Computed values

Calculations on 4L MoS2 in the AbA/CaC/AcA/CbC configuration (sites lettered from the bottom, anions in capitals) with LDA (remark: not checked against measurements) yield a mean on-site electrostatic potential of layer 2 with respect to that of layer 1 (layers labeled from the bottom) of 93.8 mV, a mean on-site electrostatic potential of layer 3 with respect to that of layer 2 (layers labeled from the bottom) of 0.0 mV and a mean on-site electrostatic potential of layer 4 with respect to that of layer 3 (layers labeled from the bottom) of -93.7 mV.
With rev-vdW-DF2 with spin-orbit coupling, we obtain for a 5-layer stack of WSe2 in AbA CaC AcA BaB AbA stacking (sites lettered from the bottom, anions in capitals) (remark: not checked against measurements) a mean on-site electrostatic potential of layer 2 with respect to that of layer 1 (layers labeled from the bottom) of 60.1 mV, a mean on-site electrostatic potential of layer 3 with respect to that of layer 2 (layers labeled from the bottom) of 1.9 mV, a mean on-site electrostatic potential of layer 4 with respect to that of layer 3 (layers labeled from the bottom) of 50.9 mV and a mean on-site electrostatic potential of layer 5 with respect to that of layer 4 (layers labeled from the bottom) of -8.8 mV.
Calculations on a 5-layer stack of WS2 in AbA BcB CaC AbA BaB stacking (sites lettered from the bottom, anions in capitals) with rev-vdW-DF2 (remark: not checked against measurements) yield a mean on-site electrostatic potential of layer 2 with respect to that of layer 1 (layers labeled from the bottom) of -52.3 mV, a mean on-site electrostatic potential of layer 3 with respect to that of layer 2 (layers labeled from the bottom) of -61.1 mV, a mean on-site electrostatic potential of layer 4 with respect to that of layer 3 (layers labeled from the bottom) of -61.3 mV and a mean on-site electrostatic potential of layer 5 with respect to that of layer 4 (layers labeled from the bottom) of -8.9 mV.